DFT results

Task: estimate the DFT-LDA result for monoclinic ordered In₀.₅GaAl₀.₅Se₃ (C2/c) (remark: doubtful: the gap is so narrow that the bands may be crossed or inverted).
Answer: computed minimum direct energy gap 0.131 eV

Task: estimate the HSE06 hybrid DFT result for hexagonal MgPbSSe (112̄0) (P6̄m2) (slab thickness = 6.0 Å).
Answer: computed minimum direct energy gap 1.179 eV